DFT results

Formula	System	Theory	Remark	Result
interstitial H near the interface of pseudomorphic In0.5Ga0.5As on InP(001)	3.1 Å into the In0.5Ga0.5As from interface 1, bonded to 1 As at charge +1, bonded to 1 Ga at charge -1	HISS	one site in one model; the same calculation in HSE06 missed its lab check	effective Hubbard correlation energy U of the defect at charge 0 -0.67 eV
oxygen interstitial close to the amorphous Al<sub>2</sub>O<sub>3</sub>/amorphous In<sub>3</sub>GaZn<sub>2</sub>O<sub>8</sub> interface	2.9 Å deep in amorphous Al<sub>2</sub>O<sub>3</sub> measured from interface 2, +2 state with 2 Al and 1 In neighbours, -2 state with 2 Al and 1 Zn neighbours	HSE06	one site in one model; the defect moves or rebonds away from this site; its depth differs with its charge; this method missed its lab check	effective Hubbard correlation energy U of the defect at charge 0 1.13 eV
Ga vacancy near the interface of SiO<sub>2</sub> on polar GaN	in GaN, 3.9 Å from interface 2 (GaN (000-1), N face, against SiO<sub>2</sub>), 4 N neighbours	HSE06	one site in one model; the defect moves or rebonds away from this site; this method missed its lab check	effective Hubbard correlation energy U of the defect at charge 0 0.48 eV
In replacing As near the interface of HfO<sub>2</sub> on In-terminated InAs(001)	8.2 Å into the InAs from interface 1, the upper cation-terminated (001) face of InAs against HfO<sub>2</sub>, site bonded to 4 In	TASK	one site in one model; the same calculation in HSE06 missed its lab check	effective Hubbard correlation energy U of the defect at charge 0 0.38 eV; effective Hubbard correlation energy U of the defect at charge -1 0.35 eV
N vacancy near the interface of SiO2 on Si3N4 (model 2)	a-Si<sub>3</sub>N<sub>4</sub> side, 4.9 Å from interface 2, site with 3 Si nearest neighbors	r2SCAN	one site in one model; not converged with the cell's size; the same calculation in HSE06 missed its lab check	effective Hubbard correlation energy U of the defect at charge 0 -0.37 eV; effective Hubbard correlation energy U of the defect at charge -1 1.84 eV; effective Hubbard correlation energy U of the defect at charge -2 -0.78 eV
vacant Si site near the boundary between Si<sub>2</sub>N<sub>2</sub>O and a Si(001) substrate	site with 4 bonded Si neighbours, 9.0 Å into Si from interface 2	HSE06	one site in one model; a nearby site is lower; a lower state of another sort isn't counted; a broken-symmetry spin state; this method missed its lab check	effective Hubbard correlation energy U of the defect at charge +1 0.14 eV
substitutional In on an Hf site near the amorphous HfO<sub>2</sub>/amorphous InGa<sub>3</sub>Zn<sub>2</sub>O<sub>8</sub> interface	a-HfO<sub>2</sub> side, 5.7 Å from interface 1, site with 7 O nearest neighbors	HSE06	one site in one model; involves a charge at which the stack's own anions bond to each other; this method missed its lab check	effective Hubbard correlation energy U of the defect at charge 0 -0.91 eV
O vacancy close to the interface of polar 4H-SiC surfaces with nitrided SiO<sub>2</sub>	defect 2.0 Å deep in amorphous SiO<sub>2</sub> from interface no. 1, nitridated SiO<sub>2</sub> on the Si face of (0001) 4H-SiC, at a site bound to 2 Si	r2SCAN	one site in one model; the carrier is trapped on other atoms nearby; its rebonding leaves an atom further out short of a bond; the same calculation in HSE06 missed its lab check	effective Hubbard correlation energy U of the defect at charge +1 1.02 eV
V_N near the interface of coherently strained Al<sub>0.5</sub>Ga<sub>0.5</sub>N on GaN(0001)	4.1 Å deep on the Al<sub>0.5</sub>Ga<sub>0.5</sub>N side of interface 2 with N-polar (000-1) GaN, 2 Al + 2 Ga neighbours	HISS	one site in one model; the same calculation in HSE06 missed its lab check	effective Hubbard correlation energy U of the defect at charge +2 -0.04 eV; effective Hubbard correlation energy U of the defect at charge +1 2.83 eV; effective Hubbard correlation energy U of the defect at charge 0 0.30 eV
N on O's site in amorphous In-Ga-Zn oxide (In:Ga:Zn = 4:1:1)	at an O site originally bonded to In at 2.04 Å, In at 2.09 Å, In at 2.12 Å	DD-PBE0	a learned potential made the glass; not checked against measurements, and a related check on crystals missed; a single hole may be bound too weakly; one site in one model	effective U of the defect 0.18 eV
O<sub>2</sub> molecule at an interstitial site in amorphous InGaZnO with an In:Ga:Zn ratio of 1:1:2	next to a void, where at charge 0 it settles as molecular O<sub>2</sub> in the triplet state, both O atoms lacking bonds to metal cations	DD-PBE0	a learned potential made the glass; not checked against measurements, and a related check on crystals missed; one site in one model; includes a lasting rearrangement of the glass	effective U of the defect 0.09 eV
single O<sub>2</sub> molecule in an interstitial position in amorphous 1:5 In-Ga oxide	located by a void, where at net charge 0 it sits as triplet molecular O<sub>2</sub>, one end forming a 2.55 Å In–O bond and the other O free of metal bonds	DD-PBE0	a learned potential made the glass; not checked against measurements, and a related check on crystals missed; one site in one model; includes a lasting rearrangement of the glass	effective U of the defect 0.38 eV
interstitially incorporated C close to where the Al<sub>2</sub>O<sub>3</sub> film meets the 4H-SiC(0001) substrate	interface 1, 4H-SiC(0001) (Si face) against a-Al<sub>2</sub>O<sub>3</sub>, site 3.1 Å into the Al<sub>2</sub>O<sub>3</sub>, nearest neighbours 1 Al + 2 O for charge +2 and 4 Al for charge -4	HISS	one site in one model; its depth differs with its charge; the same calculation in HSE06 missed its lab check	effective Hubbard correlation energy U of the defect at charge +1 0.00 eV; effective Hubbard correlation energy U of the defect at charge 0 0.79 eV
interstitial O in amorphous InGaZnO4	at a site where it rests at charge 0 as a peroxide ion, with O bonded to Ga at 1.88 Å, Zn at 2.07 Å, and O bonded to Zn at 2.00 Å, Zn at 2.22 Å	HSE06 (relaxed in HSE06)	a learned potential made the glass; not checked against measurements, and a related check on crystals missed; one site in one model; includes a lasting rearrangement of the glass; a lower form of another sort isn't counted	effective U of the defect -0.60 eV
Si on Al's site near the interface of amorphous Al2O3 on amorphous SiO2	0.1 Å into the amorphous Al2O3 from interface 2, at a site bonded to 4 O	TASK	one site in one model; includes a wider rearrangement of the stack; not converged with the cell's size; the same calculation in HSE06 missed its lab check	effective Hubbard correlation energy U of the defect at charge 0 -2.18 eV
N_O defect in a-Ga-Zn-O (Ga/Zn = 1/1)	at an O site with original Ga–O bond lengths of 1.85, 1.86 and 1.87 Å	DD-PBE0	a learned potential made the glass; not checked against measurements, and a related check on crystals missed; a single hole may be bound too weakly; one site in one model	effective U of the defect 0.31 eV